Calculated properties

| crystal | symmetry | functional | remark | formation energy from the elements [eV atom⁻¹] |
|---|---|---|---|---|
| Ag4ZrTe4 | I-42m | r2SCAN | - | -0.42 |
| EuSb2Zn2 | P-3m1 | HSE06 | doubtful: it includes the strain energy of another functional's geometry | -0.59 |